Simulation summary

- amorphous ternary oxide containing indium and zinc in a mole ratio of 2 to 1, O atom (neighbours Zn at 2.06 Å (which has 4 O), In at 2.12 Å (5 O), In at 2.17 Å (6 O), In at 2.37 Å (6 O)), sample 6, generated by quenching, no defect introduced: LAK ΔSCF on r2SCAN geometries (remark: not checked against measurements; a learned potential made the glass) O 1s chemical shift in binding energy, referenced to the average of all O sites in the defect-free film -0.42 eV
- amorphous ternary oxide containing gallium and zinc in a mole ratio of 5 to 1, O atom (bonded to 3 Ga; 3.79 Å from the defect) at an O vacancy holding two H (charge +2; as one H on metal and a hydroxyl; the missing O was bonded to 3 Ga; nearest metals Ga at 1.6 Å, Ga at 2.6 Å, Ga at 3.0 Å, Ga at 3.3 Å and Ga at 3.3 Å): r²SCAN (remark: not checked against measurements; a learned potential made the glass; without the cell's charged background, about 0.2 eV higher per unit of positive charge; with the core hole its sign may differ) initial-state O 1s core-level shift (CLS) from the mean O binding energy in the defect-free film 0.38 eV, initial-state chemical shift of the O 1s XPS binding energy from the same atom's defect-free value 0.46 eV
- normal Si-Si bond with an extra H atom near the interface of SiO₂ on the (001) face of Si₀.₅Ge₀.₅ strained to Si, 1.6 Å deep in Si₀.₅Ge₀.₅, measured from interface 1: HSE (remark: one site in one model; a metastable level; its depth differs with its charge; this method missed its lab check) thermodynamic charge transition level ε(+1/0) referenced to the Si₀.₅Ge₀.₅ valence band maximum 0.39 eV, thermodynamic charge transition level ε(0/-1) referenced to the Si₀.₅Ge₀.₅ valence band maximum 0.31 eV
- dimer-reconstructed Si(100)-(2×1) surface with each dimer atom capped by one Br, etch step (*Si)2(*SiBr)SiBr + H(g) → (*Si)(*SiBr)SiHBr + *Si• (H• breaking the Si-Si back bond), in-plane supercell area: 1.18 nm2: transition-state theory on HSE06-D3(BJ)//r2SCAN+rVV10 with a CCSD(T) cluster correction (remark: this method missed its lab check on barriers; semilocal DFT tends to lower or remove radicals' barriers; the saddle may be that of another motion) log10 of the gas-surface reaction rate per open site in s⁻¹ at 1 Torr and 25 °C, gas phase as the initial state 4.1, log10 of the gas-surface reaction rate per open site in s⁻¹ at 1 Torr and 250 °C, gas phase as the initial state 4.6, log10 of the gas-surface reaction rate per open site in s⁻¹ at 1 Torr and 600 °C, gas phase as the initial state 4.9
- monoclinic HfO2 (P21/c), Mg on Hf's site next to Ta on Hf's site, charge -2, spin 1/2, about C1 symmetry, nucleus: Ta with 7 O at 1.98 to 2.25 Å, part of the defect and with the most spin: DD-PBE0 on HSE06 geometries Voronoi spin population of the atom 0.662 electrons
- P21/c monoclinic phase of ZrO₂ with Ba dopants on 6.25% of cation sites and Ta co-dopants on 12.5%, fully relaxed Zr₂₆Ta₄Ba₂O₆₄ supercell, one special quasi-random structure: HSE06 on r2SCAN+rVV10 geometries (remark: not checked against measurements) offset of the highest occupied level from that of the polar Pca2_1 phase, aligned at the anions -0.16 eV, anion-aligned conduction band edge, with the polar Pca21 phase's conduction band edge as zero -0.03 eV
- O₃* dissociation to O₂* + O* on O/Ru(101̄5) with an initial coverage of 8.9 O atoms/nm², periodic surface cell of 1.35 square nanometres: rev-vdW-DF2 (remark: this method missed its lab check on clean surfaces' barriers; an adsorbed state may be short-lived; it may split as it lands; the layer rearranges into a higher form than its reference, and a lower one may exist; the search may have missed a lower arrangement of the layer; the barrier may be far too high, as the top wasn't joined to the reactant; no saddle, as the path falls straight to the products) E_max(proposed path) − E(adsorbed reactant) 0.35 eV
- beta-Ga2O3 (C2/m), Hf on Ga's site next to a vacancy of Ga, charge -1, spin 1/2, on the Ga site with 4 O at a mean 1.84 Å and the Ga site with 4 O at a mean 1.84 Å, about Cs symmetry, nucleus: Ga with 6 O at 1.93 to 2.11 Å, 1.99 Å from the atom with the most spin, mean of 2 alike: r2SCAN on HSE06 geometries (remark: this charge is never the stable one) ⁶⁹Ga quadrupole coupling constant 10.2 MHz, Voronoi spin population of the atom -0.008 electrons